DFT results

Within r2SCAN, Mg<sub>2</sub>CuIn [Amm2] is found to have a ρλ product along the least favorable axis of 15.6 ×10⁻¹⁶ Ω m². HfTi<sub>2</sub>Rh<sub>3</sub> [P4/mmm] was studied in r2SCAN, where its spectral position of the reflectivity minimum equals 460 nm and its reflectivity at the dip wavelength equals 45 %. Pd<sub>4</sub>CuAgAu<sub>2</sub> [P4/mmm] was studied in r2SCAN, where its mean atomic volume equals 15 Å³ per atom. CsEu(BH<sub>4</sub>)<sub>3</sub> [P2<sub>1</sub>2<sub>1</sub>2] was studied in r2SCAN, where its average Bader charge of Cs equals 0.89 e, its average Bader charge of Eu equals 1.59 e, its average Bader charge of B equals 1.79 e and its average Bader charge of H equals -0.65 e. CsNaTlAs [Imm2] was studied in r2SCAN+rVV10, where its m<sub>e</sub>* (DOS) equals 2.4 m_0, its N<sub>C</sub> (300 K) equals 9.3e+19 cm⁻³, its energy separation between the two lowest conduction bands equals 2.09 eV, its hole effective mass equals 0.49 m_0, its m*<sub>DOS</sub>,h equals 1.2 m_0 and its effective density of states at the valence band edge at room temperature equals 3.1e+19 cm⁻³. Within r2SCAN, CoRh<sub>5</sub>Ir<sub>6</sub> [Immm] is found to have an E<sub>f</sub> of 0.0 eV per atom. Within r2SCAN, BaPdZn<sub>11</sub> [C2/m] is found to have an average Bader volume per Ba atom of 24.6 Å³, an average Bader volume per Pd atom of 19.2 Å³ and an average Bader volume per Zn atom of 15.8 Å³. CuScSn2S5 [Cmc21] was studied in r2SCAN, where its hole effective mass along a equals 0.46 m_0, its m<sub>h</sub>* along c equals 2.4 m_0 and its effective hole mass parallel to b equals 35 m_0. Nb4Mn2In5 [P2/m] was studied in r2SCAN, where its shear modulus equals 61.8 GPa, its tensile modulus equals 155 GPa, its lateral contraction ratio ν equals 0.26, its volumetric mass density equals 8.45 g/cm3, its bulk modulus equals 107 GPa and its universal anisotropy index A^U equals 0.24. Within r2SCAN, CaLuF5 [C2/c] is found to have a m<sub>e</sub>* (DOS) of 0.72 m_0, a N<sub>C</sub> (300 K) of 1.5e+19 cm⁻³, an energy separation between the two lowest conduction bands of 0.70 eV, a hole effective mass of 23 m_0, a m*<sub>DOS</sub>,h of 21 m_0 and an effective density of states at the valence band edge at room temperature of 2.4e+21 cm⁻³. Within r2SCAN, AgAuSn<sub>4</sub> [P2/m] is found to have a width of the hyperbolic region of 0.00 eV and an average interband ε₂ between 800 and 2500 nm of 48. Within r2SCAN+rVV10, AgInAl<sub>4</sub>Se<sub>8</sub> [C2] is found to have a B/G of 1.98, a longitudinal wave velocity of 3.90 km s⁻¹, a transverse sound velocity of 2.14 km s⁻¹, an average sound velocity of 2.39 km s⁻¹, a Debye temperature of 242 K and a minimum lattice thermal conductivity of 0.53 W/(m K). Within r2SCAN, Ca2EuCu2O4Cl2 [I4/mmm] is found to have a total magnetic moment per atom of 0.0 μB/atom. Ca<sub>7</sub>IrN<sub>6</sub> [Ibam] was studied in r2SCAN, where its bandgap pressure coefficient α<sub>P</sub> equals 0.3 meV/GPa, its calculated volume deformation potential of the band gap a<sub>V</sub> equals -0.03 eV, its calculated volume deformation potential of the minimum direct band gap equals -0.17 eV, its logarithmic volume derivative of the magnetic moment equals 0.10 and its bulk modulus equals 89.1 GPa. SrRhZn [P4/nmm] was studied in r2SCAN, where its 4d orbital population per Rh atom (occupied states) equals 8.9, its centroid of the occupied Rh 4d PDOS (E<sub>F</sub> = 0) equals -1.98 eV, its 3d orbital population per Zn atom (occupied states) equals 10 and its centroid of the occupied Zn 3d PDOS (E<sub>F</sub> = 0) equals -6.99 eV. Within r2SCAN, Ba2TaVS6 [C2/m] is found to have a critical temperature for antiferromagnetic order of 63 K, a magnetic transition temperature from mean-field theory (MFT) of 174 K, a paramagnetic Curie temperature θ<sub>p</sub> of -184 K, a spin wave (SW) bandwidth W<sub>SW</sub> of 52 meV, a spin-wave velocity v<sub>sw</sub> (maximum) of 34 km s⁻¹ and a slowest spin-wave velocity v<sub>sw</sub> of 10 km s⁻¹. Sc<sub>4</sub>CoAu<sub>3</sub> [P4/mmm] was studied in r2SCAN, where its nearest-neighbour Sc–Co distance equals 2.79 Å and its nearest-neighbour Sc–Au distance equals 2.92 Å. Cs<sub>4</sub>N<sub>2</sub>Br<sub>3</sub> [C2/c] was studied in r2SCAN+rVV10, where its total magnetic moment per atom equals 0.1 μB/atom. CrMnRuSn [F-43m] was studied in r2SCAN, where its ε<sub>2</sub> at 3 eV excluding the intraband (Drude) term equals 16 and its ε<sub>2</sub> at 5 eV excluding the intraband (Drude) term equals 8.1. Within r2SCAN+U, CuTi(PO4)2 [P21/m] is found to have an E<sub>f</sub> of -2.4 eV per atom. NaCe<sub>3</sub>S<sub>6</sub> [Cmc2<sub>1</sub>] was studied in r2SCAN, where its nearest-neighbour Ce–S distance equals 2.69 Å and its nearest-neighbour Na–S distance equals 2.70 Å. Within r2SCAN+SOC, YAuS<sub>2</sub> [P6<sub>3</sub>/mmc] is found to have a spin splitting of the valence band of 0.00 meV, a linear spin-splitting coefficient for holes of 0.00 eV Å, a spin-orbit-induced spin splitting in the conduction band of 0.00 meV and a spin-splitting strength α in the conduction band of 0.00 eV Å. ScRhAl<sub>5</sub> [P4/mmm] was studied in r2SCAN, where its elastic modulus c<sub>11</sub> equals 220 GPa, its elastic modulus c<sub>12</sub> equals 38.4 GPa, its elastic modulus c<sub>13</sub> equals 66.2 GPa, its elastic modulus c<sub>33</sub> equals 208 GPa, its elastic modulus c<sub>44</sub> equals 78.3 GPa and its elastic modulus c<sub>66</sub> equals 54.0 GPa. Ca<sub>2</sub>MgBi<sub>2</sub> [P2<sub>1</sub>/c] was studied in r2SCAN+rVV10, where its shear modulus equals 18.9 GPa, its tensile modulus equals 48.1 GPa, its lateral contraction ratio ν equals 0.27, its volumetric mass density equals 5.56 g/cm3, its bulk modulus equals 34.6 GPa and its universal anisotropy index A^U equals 0.49. SrMnTi(PO<sub>4</sub>)<sub>3</sub> [Cc] was studied in r2SCAN+U, where its energy separation between the spin-up and spin-down valence band maxima equals 0.87 eV and its fully spin-polarised energy range at the bottom of the conduction band equals 0.98 eV. Within r2SCAN, Nb<sub>3</sub>GeB [Cmcm] is found to have a B quadrupolar coupling constant C<sub>Q</sub> (absolute value) of 0.249 MHz and a highest nuclear quadrupole resonance frequency of boron of 0.128 MHz. YCu<sub>5</sub>In<sub>7</sub> [Imm2] was studied in r2SCAN, where its average Bader volume per Y atom equals 17.3 Å³, its average Bader volume per Cu atom equals 15.1 Å³ and its average Bader volume per In atom equals 21.3 Å³. Within HSE06, divanadium trisulfate (V<sub>2</sub>(SO<sub>4</sub>)<sub>3</sub>) [C2/c] is found to have a calculated E<sub>g</sub>^dir of 2.95 eV. CaMg<sub>3</sub>GeN<sub>4</sub> [I4<sub>1</sub>/a] was studied in r2SCAN, where its Ge quadrupolar coupling constant C<sub>Q</sub> (absolute value) equals 17.4 MHz and its highest nuclear quadrupole resonance frequency of germanium equals 2.78 MHz. Within r2SCAN shifted to the HSE06 gap, In<sub>2</sub>USnO<sub>8</sub> [Cmmm] is found to have a direct absorption onset at α = 1 μm⁻¹ of 3.70 eV, a calculated absorption threshold measured from the band-gap energy of 0.12 eV, a direct absorption onset at α = 10 μm⁻¹ of 4.38 eV, an α<sub>direct</sub> at λ = 589 nm of 0.00 per μm and an ideal solar conversion efficiency of a 0.5 micron thick PV cell without phonon-assisted absorption of 0.5 %. La<sub>2</sub>SbTe [R-3m] was studied in r2SCAN+rVV10 (remark: metallic, and in good metals electrons carry most of the heat), where its κ<sub>e</sub> at room temperature (Wiedemann–Franz, r2SCAN) equals 33 W/(m K), its B/G equals 1.86, its longitudinal wave velocity equals 3.98 km s⁻¹, its transverse sound velocity equals 2.23 km s⁻¹, its average sound velocity equals 2.48 km s⁻¹, its Debye temperature equals 227 K and its minimum lattice thermal conductivity equals 0.44 W/(m K). Within r2SCAN, Sc<sub>3</sub>Au<sub>2</sub>Al<sub>7</sub> [R-3m] (remark: metallic, and in good metals electrons carry most of the heat) is found to have a B/G of 1.62, a longitudinal wave velocity of 5.86 km s⁻¹, a transverse sound velocity of 3.41 km s⁻¹, an average sound velocity of 3.79 km s⁻¹, a Debye temperature of 432 K and a minimum lattice thermal conductivity of 1.0 W/(m K).